Simulation summary

HfNbCoGe2 (C2/m) by r2SCAN → electronic DOS in a window of about ±0.4 eV centered on the Fermi energy 0.516 states/eV per atom
tetragonal Ba4InMg (P4/mmm), neutral Mg antisite on the Ba site (Mg_Ba) (13-fold site), 24-atom cell by r2SCAN+SOC → electronic DOS in a window of about ±0.4 eV centered on the Fermi energy 0.967 states/eV per atom
cubic HfRhRuZr (F-43m) by vdW-DF3-opt2 → electronic DOS in a window of about ±0.4 eV centered on the Fermi energy 0.773 states/eV per atom
Ca2TaIr4Si3 (P-4m2), neutral Si vacancy (4-fold site), 30-atom cell by r2SCAN → electronic DOS in a window of about ±0.4 eV centered on the Fermi energy 0.411 states/eV per atom
trigonal B6Hf2Sc (P-31m), W incorporated on the Hf sublattice (W_Hf), 1 in 12 by PBEsol → electronic DOS in a window of about ±0.4 eV centered on the Fermi energy 0.134 states/eV per atom
pyrite-type iridium(IV) oxide, H incorporated on the O sublattice (H_O), 12.5% H by optB86b-vdW → electronic DOS in a window of about ±0.4 eV centered on the Fermi energy 0.527 states/eV per atom
SrPt2In3 (Cmcm) by PBEsol → electronic DOS in a window of about ±0.4 eV centered on the Fermi energy 0.347 states/eV per atom, Voigt–Reuss–Hill shear modulus 32.92 GPa, modulus of elasticity (Hill average) 86.91 GPa, VRH Poisson's ratio 0.320, longitudinal acoustic velocity (polycrystalline average) 3.458 km/s, transverse elastic wave velocity in the polycrystal 1.780 km/s
hexagonal ordered BaZnSi0.5Sn0.5 (P-6m2), Sr incorporated on the Ba sublattice (Sr_Ba), 1 in 8 by HISS → electronic DOS in a window of about ±0.4 eV centered on the Fermi energy 0.222 states/eV per atom
orthorhombic MnO8SbSn2 (Cmmm), Al incorporated on the Sn sublattice (Al_Sn), 1 in 4 by PBEsol+U → electronic DOS in a window of about ±0.4 eV centered on the Fermi energy 0.036 states/eV per atom, near-E_F spin polarization 97.82 %, net μ_spin per cell 7 μB, largest local magnetic moment (spin contribution) 3.831 μB
orthorhombic ordered Zr0.375Ti0.625N (F222), P incorporated on the N sublattice (P_N) (site 2 of 5), 1 in 16 by r2SCAN → electronic DOS in a window of about ±0.4 eV centered on the Fermi energy 0.419 states/eV per atom
tetragonal Si4W3 (I4/mmm), Zn incorporated on the Si sublattice (Zn_Si) (10-fold site), 2.78% Zn by AM05 → electronic DOS in a window of about ±0.4 eV centered on the Fermi energy 0.236 states/eV per atom
tetragonal Ca2InNi4Si3 (P-4m2) by AM05 → electronic DOS in a window of about ±0.4 eV centered on the Fermi energy 0.597 states/eV per atom
monoclinic Al5Cr (C2/c), Mo incorporated on the Cr sublattice (Mo_Cr), 1 in 6 by MS-B86bl → electronic DOS in a window of about ±0.4 eV centered on the Fermi energy 0.348 states/eV per atom
trigonal CuGaMg3PdY3 (P3), neutral Y self-interstitial (Y_i), 27-atom cell by r2SCAN → electronic DOS in a window of about ±0.4 eV centered on the Fermi energy 0.609 states/eV per atom
cubic Cr4TaTi (F-43m), Hf incorporated on the Ti sublattice (Hf_Ti), 1 in 4 by r2SCAN → electronic DOS in a window of about ±0.4 eV centered on the Fermi energy 0.657 states/eV per atom
orthorhombic Ag3Ni3Sn2 (Pmm2), neutral Ni vacancy (V_Ni) (site 1 of 2), 32-atom cell by HSE06 → electronic DOS in a window of about ±0.4 eV centered on the Fermi energy 0.392 states/eV per atom
monoclinic Ge11Sn (Cm) by PBEsol → electronic DOS in a window of about ±0.4 eV centered on the Fermi energy 0.058 states/eV per atom
hexagonal MgSnZr6 (P-6m2) by r2SCAN → electronic DOS in a window of about ±0.4 eV centered on the Fermi energy 0.847 states/eV per atom, Voigt–Reuss–Hill shear modulus 45.93 GPa, modulus of elasticity (Hill average) 118.6 GPa, elastic stiffness constant C11 154.0 GPa, elastic stiffness constant C12 69.47 GPa, elastic stiffness constant C13 56.38 GPa
2H-niobium(IV) selenide (P63/mmc), W incorporated on the Nb sublattice (W_Nb), 1 in 8 by rVV10 → electronic DOS in a window of about ±0.4 eV centered on the Fermi energy 0.691 states/eV per atom
L12 AuCu3 by LDA → electronic DOS in a window of about ±0.4 eV centered on the Fermi energy 0.288 states/eV per atom
trigonal As4Cu4Sr3 (P-3m1) by LDA → electronic DOS in a window of about ±0.4 eV centered on the Fermi energy 0.374 states/eV per atom
orthorhombic Fe3S4Tl2 (Ibam), Zn incorporated on the Tl sublattice (Zn_Tl), 25% Zn by PBEsol → electronic DOS in a window of about ±0.4 eV centered on the Fermi energy 0.660 states/eV per atom, near-E_F spin polarization 3.51 %, net μ_spin per cell 3.328 μB, largest local magnetic moment (spin contribution) 1.321 μB
cubic Cr4GaNb (F-43m), Si incorporated on the Ga sublattice (Si_Ga), 1 in 4 by HSE06 → electronic DOS in a window of about ±0.4 eV centered on the Fermi energy 0.354 states/eV per atom
trigonal C2SiTaTi2 (P-3m1), neutral Ti antisite on the Si site (Ti_Si), 48-atom cell by PBEsol → electronic DOS in a window of about ±0.4 eV centered on the Fermi energy 0.341 states/eV per atom